Computed values

tetragonal FeCo3Ni3Ge (space group P4mm, No. 99), -3.6% uniaxial strain along [100]
functional: GGA-PBEsol
lattice constant c: 7.067 Å
density: 9.363 g/cm³
mean distance to the nearest neighbour: 2.428 Å
shortest distance from Ge to its first shell of neighbours: 2.459 Å
longest distance from Ge to its first shell of neighbours: 2.542 Å
mean transverse strain: 1.523 %

tetragonal ordered GeS0.2Te0.8 (space group I4/mmm, No. 139)
functional: GGA-PBE
energy of formation: -0.1 eV per atom

ZrNb5N6 (space group P-6m2)
functional: GGA-PBEsol
volume: 11 Å³ per atom

monoclinic Ga6P3As2Sb (space group Cm, No. 8), +2% biaxial strain in the (010) plane
functional: GFN1-xTB (tight binding)
energy relative to the unstrained cell: 7.364 meV/atom
mean in-plane stress, positive in tension: 2.417 GPa

trigonal Li3Ta2NbO9 (space group P-3m1, No. 164)
functional: GGA-PBE
density: 5.498 g/cm³
mean distance to the nearest neighbour: 2.055 Å
lattice constant a: 5.572 Å
lattice constant c: 6.962 Å
mean distance from the Li site to its 12 nearest neighbours: 2.781 Å

orthorhombic NiAl7 (space group Cmmm, No. 65), -1% uniaxial strain along [100]
functional: EAM (force field)
volume: 15 Å³ per atom

tetragonal Al5P2As2Sb (space group I-4m2, No. 119)
functional: PW91
theoretical band gap: 1.0 eV

monoclinic AlIn2GaN4 (space group Cm, No. 8)
functional: DFT-LDA
theoretical band gap: 0.7 eV